{"compound": "heavily boron-doped In2O3 (Ia-3) with 6.25% indium-site substitution (1.9×10²¹ cm⁻³)", "system": "neutral impurity under periodic boundary conditions, site surrounded by 6 O, site-symmetry group 1, cell held at the undoped r2SCAN lattice, without spin-orbit coupling", "method": "HSE06 on r2SCAN geometries", "remark": "not checked against measurements", "computed host bandgap before doping [eV]": 2.587}
{"compound": "F-doped 2H-WS2 (P63/mmc) with 2.08% of S sites substituted (7.7×10²⁰ cm⁻³)", "system": "bulk layered material, dopants in the neutral charge state, periodically repeated, pristine-host r2SCAN+rVV10 cell, Cs (m) point symmetry at the dopant site, without SOC", "method": "r2SCAN on r2SCAN+rVV10 geometries", "remark": "not checked against measurements", "computed host bandgap before doping [eV]": 1.149}
{"compound": "P-site-doped AlP (F-43m) with 7.6×10²⁰ Si atoms per cm³ (3.12% of that sublattice)", "system": "periodically repeated neutral impurity with -43m point symmetry, at the pure host's r2SCAN lattice constants, SOC not included", "method": "HSE06 on r2SCAN geometries", "remark": "not checked against measurements", "computed host bandgap before doping [eV]": 2.285}
{"compound": "GaN (space group P63mc) doped with 1.2×10²¹ cm⁻³ In (2.78% of the Ga sublattice)", "system": "periodically doped with neutral impurities, r2SCAN cell parameters from before doping, excluding SOC", "method": "TASK on r2SCAN geometries", "remark": "not checked against measurements", "computed host bandgap before doping [eV]": 2.987, "computed gap between occupied and unoccupied bands of the doped supercell at the sampled k-points [eV]": 2.925}
{"compound": "InGaZnO4 (R3m) doped with yttrium to 7.7×10²⁰ atoms/cm³ (6.25% of the indium sites)", "system": "ordered uncharged dopants in a crystal with separate gallium and zinc layers, r2SCAN-optimized lattice of the undoped material, spin-orbit effects ignored", "method": "TASK on r2SCAN geometries", "remark": "not checked against measurements", "computed host bandgap before doping [eV]": 2.672, "computed gap between occupied and unoccupied bands of the doped supercell at the sampled k-points [eV]": 2.747}
{"compound": "BAs:Ge (F-43m, [Ge] = 2.3×10²¹ cm⁻³, 6.25% of the B sublattice)", "system": "periodically doped with neutral impurities, r2SCAN cell parameters from before doping, excluding SOC", "method": "LAK on r2SCAN geometries", "remark": "not checked against measurements", "computed host bandgap before doping [eV]": 1.719}
{"compound": "AlP (F-43m) with Ge on 1.56% of the P sites (3.8×10²⁰ cm⁻³)", "system": "periodic array of neutral dopants, at the undoped r2SCAN lattice, site symmetry 3m, no spin-orbit coupling", "method": "LAK on r2SCAN geometries", "remark": "not checked against measurements", "computed host bandgap before doping [eV]": 2.398}
{"compound": "Ge:Zn (Fd-3m, [Zn] = 6.8×10²⁰ cm⁻³, 1.56% of Ge sites)", "system": "periodic dopants in the neutral charge state, undoped r2SCAN lattice vectors, spin-orbit effects omitted, bottom of the conduction band taken at L", "method": "HSE06 on r2SCAN geometries", "remark": "not checked against measurements; the band edge that is followed isn't the host's outermost in this method", "computed host bandgap before doping [eV]": 0.734}
{"compound": "Sb-doped 2H-WS2 (P63/mmc) with 2.08% of S sites substituted (7.7×10²⁰ cm⁻³)", "system": "layered crystal in bulk form, neutral dopant superlattice, r2SCAN+rVV10 cell parameters of the undoped host, SOC excluded", "method": "TASK on r2SCAN+rVV10 geometries", "remark": "not checked against measurements", "computed host bandgap before doping [eV]": 1.374}
{"compound": "Si-site-doped SiGe (F-43m) with 7.3×10²⁰ Mn atoms per cm³ (3.12% of that sublattice)", "system": "ordered alloy, neutral dopants in a periodic supercell, undoped r2SCAN lattice parameters, without SOC", "method": "HSE06 on r2SCAN geometries", "remark": "not checked against measurements", "computed host bandgap before doping [eV]": 1.091}
{"compound": "In-doped Zn2SnO4 (P4122) with 3.12% of the Zn sites substituted (7.7×10²⁰ cm⁻³)", "system": "neutral impurity under periodic boundary conditions, site surrounded by 6 O, site-symmetry group 2, cell held at the undoped r2SCAN lattice, without spin-orbit coupling", "method": "TASK on r2SCAN geometries", "remark": "not checked against measurements", "computed host bandgap before doping [eV]": 2.894}
{"compound": "SiC (polytype 3C, space group F-43m, dopant Be, Si-site dopant occupancy 6.25%, concentration 3.0×10²¹ cm⁻³)", "system": "periodically repeated neutral impurity with -43m point symmetry, at the pure host's r2SCAN lattice constants, SOC not included", "method": "HSE06 on r2SCAN geometries", "remark": "not checked against measurements", "computed host bandgap before doping [eV]": 2.223}
{"compound": "Si3Ge (P-4m2) with Sb on 1.04% of the Si sites (3.8×10²⁰ cm⁻³)", "system": "ordered alloy, periodic array of neutral dopants, site beside 2 Si and 2 Ge, at the undoped r2SCAN lattice, site symmetry mm2, no spin-orbit coupling", "method": "HSE06 on r2SCAN geometries", "remark": "not checked against measurements", "computed host bandgap before doping [eV]": 0.905}
{"compound": "2H-MoS2 (P63/mmc) with Ti on 2% of the Mo sites (3.7×10²⁰ cm⁻³)", "system": "bulk layered crystal, periodic array of neutral dopants, at the undoped r2SCAN+rVV10 lattice, no spin-orbit coupling", "method": "LAK on r2SCAN+rVV10 geometries", "remark": "not checked against measurements", "computed host bandgap before doping [eV]": 1.080}